DFT results

compound & symmetry & case & functional & remark & result \\
\hline
hexagonal ruthenium & P6$_{3}$/mmc & substitutional Al-S pair (both on Ru sites), 96-site supercell & PBEsol on rescaled r2SCAN geometries & the same calculation in r2SCAN missed its lab check on indium's pairs in Cu and Ag; the interaction reaches far, so further shells and periodic images may matter & E$_{b}$ of the most stable configuration found (E$_{b}$ > 0 for attraction) 0.334 eV \\
single S atom on free-standing 1L h-BN with a four-atom vacancy of one N plus its three first neighbours & - & - & RPBE-D3(0) on r2SCAN+rVV10 geometries & barely checked against measurements & adsorption energy at the most favorable site (isolated-atom reference, positive if exothermic) 5.21 eV \\
cubic molybdenum & Im-3m & Ta_Mo-C_i pair, 108-site supercell, 1.99 Å apart, sharing 4 host neighbours, C beside 5 Mo & PBEsol on rescaled r2SCAN geometries & not checked against measurements & binding energy (positive for attraction) -0.289 eV \\
single Nb atom on S-deficient freestanding monolayer 1T-PtS$_{2}$, with a closest pair of S atoms removed from the top and bottom surfaces & - & - & r2SCAN+rVV10 & this method missed its lab check; the empty opening is metastable; at its deepest site the atom has taken the place of one Pt, which it pushed off; a lower state that displaces an atom of the sheet isn't counted & adsorption energy at the most stable site, relative to the isolated atom (positive = bound) 7.00 eV; most favourable site energy per Nb atom relative to bulk Nb -0.24 eV \\
one Zr atom on a substrate-free GaSe single layer with an isolated Se vacancy in the uppermost Se plane & - & - & HSE06+rVV10 on r2SCAN+rVV10 geometries & the same calculation in r2SCAN+rVV10 missed its lab check; a lower state that displaces an atom of the sheet isn't counted & adsorption energy at the most stable site, relative to the isolated atom (positive = bound) 5.69 eV; ΔE at the most stable site, relative to an adatom on the defect-free sheet -0.90 eV \\
cubic copper & Fm-3m & substitutional Al-W pair (both on Cu sites), 108-site supercell, 4.42 Å apart, on lattice sites 4.37 Å apart, sharing 2 host neighbours & RPBE on rescaled r2SCAN geometries & the same calculation in r2SCAN missed its lab check on indium's pairs in Cu and Ag & binding energy (positive for attraction) 0.059 eV \\
one Cl atom on free-standing graphene with a single C vacancy whose 3 rim atoms are replaced by N & - & - & rev-vdW-DF2 on r2SCAN+rVV10 geometries & barely checked against measurements & adsorption energy at the most favorable site (isolated-atom reference, positive if exothermic) 1.52 eV; energy relative to ½ Cl$_{2}$, at its deepest site -0.10 eV; energy of the deepest site relative to adsorption on the pristine sheet -0.45 eV \\
cubic cobalt & Fm-3m & Cu_Co-C_i pair, 108-site supercell, 3.04 Å apart, sharing 3 host neighbours, C beside 6 Co & r2SCAN & not checked against measurements; r2SCAN overstates cobalt's moment & binding energy (positive for attraction) 0.055 eV \\
W & Im-3m & Al-O pair (Al on W's site and interstitial O), 108-site supercell, 3.64 Å apart, sharing 1 host neighbour, O beside 4 W & PBEsol on rescaled r2SCAN geometries & not checked against measurements; the interaction reaches far, so further shells and periodic images may matter & binding energy (positive for attraction) 0.028 eV \\
one Ca atom on free-standing monolayer 1T-PtS2 with two S vacancies, one in each face and as close as they can be & - & - & rev-vdW-DF2 on r2SCAN+rVV10 geometries & the same calculation in r2SCAN+rVV10 missed its lab check; the empty opening is metastable & adsorption energy at the most stable site, relative to the isolated atom (positive = bound) 4.69 eV; transition-state energy relative to the isolated atom, for passage through the sheet -2.37 eV; ΔE at the most stable site, relative to an adatom on the defect-free sheet -2.05 eV; saddle-point energy for permeation through the sheet, relative to an adatom on the pristine sheet 0.27 eV \\
cubic ruthenium aluminide & Pm-3m & pair of carbon and oxygen interstitials, CsCl type structure, 108-site supercell, 2.49 Å apart, sharing 1 host neighbour, C beside 2 Al and 4 Ru, O beside 2 Al and 2 Ru & PBEsol on rescaled r2SCAN geometries & not checked against measurements & binding energy (positive for attraction) -0.706 eV \\
one Ag atom on free-standing pristine monolayer 1H-MoS$_{2}$, at 2% biaxial tension & - & - & RPBE on r2SCAN+rVV10 geometries & the same calculation in r2SCAN+rVV10 missed its lab check & adsorption energy at the most stable site, relative to the isolated atom (positive = bound) 0.08 eV \\